Computed values

r²SCAN predicts that orthorhombic Mg2ZnSeS2 (#36) has a mean Bader basin volume (Mg) of 6.5 Å³, a mean Bader basin volume (Zn) of 13.9 Å³, a mean Bader basin volume (Se) of 37.2 Å³ and a mean Bader basin volume (S) of 36.2 Å³.
r²SCAN gives orthorhombic MoRuB (#62) a mean Bader basin volume (Mo) of 12.7 Å³, a mean Bader basin volume (Ru) of 14.3 Å³ and a mean Bader basin volume (B) of 8.0 Å³.
r²SCAN gives trigonal RbSbTeO6 (#149) a mean Bader basin volume (Rb) of 27.3 Å³, a mean Bader basin volume (Sb) of 9.3 Å³, a mean Bader basin volume (Te) of 8.8 Å³ and a mean Bader basin volume (O) of 16.3 Å³.
r²SCAN gives Sr2PdP3 (P21/c) a mean Bader basin volume (Sr) of 18.8 Å³, a mean Bader basin volume (Pd) of 23.4 Å³ and a mean Bader basin volume (P) of 24.8 Å³.
r²SCAN predicts that rhombohedral Sr2CaPdPt8 (#166) has a mean Bader basin volume (Sr) of 16.7 Å³, a mean Bader basin volume (Ca) of 13.5 Å³, a mean Bader basin volume (Pd) of 19.0 Å³ and a mean Bader basin volume (Pt) of 20.3 Å³.
r²SCAN gives tetragonal Sr2NiIr3As4 (#115) a mean Bader basin volume (Sr) of 17.0 Å³, a mean Bader basin volume (Ni) of 14.4 Å³, a mean Bader basin volume (Ir) of 21.9 Å³ and a mean Bader basin volume (As) of 18.1 Å³.
r²SCAN predicts that tetragonal ordered Mg1.5Zn0.5In (#123) has a mean Bader basin volume (Mg) of 7.7 Å³, a mean Bader basin volume (Zn) of 31.6 Å³ and a mean Bader basin volume (In) of 35.5 Å³.
r²SCAN predicts that monoclinic HfZr5Pd6 (#12) has a mean Bader basin volume (Hf) of 13.0 Å³, a mean Bader basin volume (Zr) of 15.2 Å³ and a mean Bader basin volume (Pd) of 22.2 Å³.